Relaxed structures from a DFT study of the gas-phase oxidative addition IrCl(CO)2 + CH3OH → IrH(CH3O)Cl(CO)2

They can include metastable forms and fragments. Learned potentials proposed many of the starting structures.

A free molecule (3 C, 1 Cl, 4 H, 1 Ir and 3 O atoms, singlet), relaxed in ωB97X-D3(BJ):
12
pbc="F F F"
Ir 0.214 0.366 0.639
C -0.372 -1.097 -1.917
H -1.054 -1.011 -2.78
H -0.581 -2.042 -1.39
H 0.667 -1.139 -2.283
O -0.598 0.027 -1.087
C 1.32 0.954 2.064
O 2.031 1.291 2.883
C -1.056 1.776 0.801
O -1.826 2.602 0.901
Cl 1.72 -1.367 0.35
H -0.466 -0.359 1.819

The reactants' complex (3 C, 1 Cl, 4 H, 1 Ir and 3 O atoms, singlet), relaxed in ωB97X-D3(BJ):
12
pbc="F F F"
Ir 0.308 1.039 0.242
C 0.801 0.113 1.77
O 1.108 -0.479 2.701
C 0.193 2.605 1.191
O 0.107 3.59 1.764
Cl -0.272 1.999 -1.797
C -0.54 -1.773 -0.794
H -0.401 -2.536 -1.574
H -0.296 -2.202 0.186
H -1.578 -1.408 -0.791
O 0.384 -0.691 -1.022
H 0.186 -0.256 -1.876
